## SnGeTe2 in Cm, (010) surface, 8.6 Å film
HSE results
ionization energy: 4.7 eV